Crystal	Symmetry	System	Functional	Remark	Result	expt.
ordered Si0.5Ge0.5	#156	uniaxially strained by +3.6% along [11-20]	PBEsol	-	strain energy per atom 11.58 meV/atom; uniaxial stress σ (positive in tension) 4.579 GPa	-
Sb3GaSe4Te2	-	sheet, +6% biaxial strain in its plane	PBE0@PBE	-	calculated minimum direct band gap 1.615 eV	-
La3FeAl2O9	#123	-	PBE	-	V/N 11.2 Å³ per atom	-
LiBiO2	#166	-	LDA	without LO-TO splitting	highest-frequency Γ mode without LO–TO splitting 423 1/cm	-
CoPd2Au2Cu	#6	+2% (001) biaxial strain	PBEsol	-	total magnetic moment per atom 0.38 μB/atom	-
GaAlNP	#160	under 10 GPa	PBEsol	-	lowest zone-centre optic mode frequency (negative when imaginary) 105.3 1/cm	-
2H-SiC	#186	-	r²SCAN	-	hole effective mass mh* harmonically averaged over directions 0.703 m0	SiC (α, P63mc): hole mass = 1 m_e (weighted average)
Ba2LaNbO6	#225	-	PBE	-	isotropic Poisson ratio (VRH) 0.339; longitudinal wave velocity of the polycrystalline aggregate 5.512 km s⁻¹; transverse sound velocity vt of the polycrystalline aggregate 2.718 km s⁻¹; Debye temperature ΘD from the average sound velocity 355.1 K	-
EuSnNSb	#156	-	r²SCAN	doubtful: it includes the strain energy of another functional's geometry	formation energy per atom -0.07 eV per atom	-
SnSi5C6	#156	+0.75% (10-10) biaxial strain	r²SCAN	-	strain energy per atom 1.950 meV/atom; half-trace of the in-plane stress tensor (compression negative) 3.770 GPa	-
ZrRu3B2	#191	-	PBE	-	volumetric mass density 9.061 g/cm³; average nearest-neighbor distance ⟨dNN⟩ 2.294 angstrom; length of lattice vector a 5.453 angstrom; lattice constant c 2.961 angstrom; average Ru-site bond length (4 nearest neighbors) 2.161 angstrom	-
Sc2YN3	#12	lattice parameters set to Sc2InN3 values	PBEsol	-	near-Fermi-level density of states (DOS, window half-width ≈ 0.4 eV) 0.047 states/eV per atom	-
α-cristobalite SiO2	-	-	HSE06@PBE	-	calculated energy gap 7.41 eV	SiO2 (phase not stated): band gap = 9.0 eV (indirect)
Cd2SeTe	P-6m2	-	PBEsol	-	volumetric mass density 7.152 g/cm³; average nearest-neighbor distance ⟨dNN⟩ 2.899 angstrom; length of lattice vector a 4.111 angstrom; lattice constant c 6.845 angstrom; average Cd-site bond length (8 nearest neighbors) 3.051 angstrom	-
LiPtVO4	#74	-	PBE+U	-	largest local spin magnetic moment μ_spin 1.890 μB	-
GaS	#194	input structure: wurtzite (B4)	PBEsol	doubtful: it includes the strain energy of another functional's geometry	energy difference ΔE with respect to the P-6m2 phase 296.1 meV/atom	-
Ga2AlAs3	#156	-0.8% (10-10) biaxial strain	PET-OMAD-S (machine-learned potential)	-	lowest zone-centre optic mode frequency (negative when imaginary) 51.35 1/cm	-
TaV4Si3	I4/mcm	-	r²SCAN	-	formation energy per atom -0.52 eV per atom	-
PtAu	#187	+2.25% (0001) biaxial strain	PBE	-	V/N 17.1 Å³ per atom	-
Au3Cu5Sn8	#6	-	PBEsol	-	length of lattice vector a 7.257 angstrom; b 4.214 angstrom; lattice constant c 10.39 angstrom; volumetric mass density 9.714 g/cm³; average nearest-neighbor distance ⟨dNN⟩ 2.609 angstrom; β angle of the conventional unit cell 90.08 deg	-
Ta2NbCo9	#160	-	r²SCAN	doubtful: it includes the strain energy of another functional's geometry	formation energy per atom -0.05 eV per atom	-
zincite (ZnO)	-	under 8 GPa	PBEsol	-	dilatation ΔV/V -4.793 %	-
D03 Cu3Al	-	under 12 GPa	MACE-MPA-0 (machine-learned potential)	-	V/N 11.6 Å³ per atom	-
Li2BiAsF12	#2	+1% axial strain along [001] at fixed cross-section	PBE	-	calculated minimum direct band gap 2.758 eV	-